{"formula": "delta-AuSn", "sg": "#194", "case": "-2% biaxial strain in the (0001) plane", "xc": "PBEsol+D3(BJ)", "remark": "doubtful", "strain energy per atom [meV atom⁻¹]": 10.99}
{"formula": "Fe4Pt6CoNi", "sg": "#123", "xc": "DFT-PBEsol", "DOS within ~0.4 eV of EF [states/eV per atom]": 1.025, "spin polarization P close to the Fermi level [%]": -31.68, "largest local spin magnetic moment μ_spin [μ_B]": 2.881}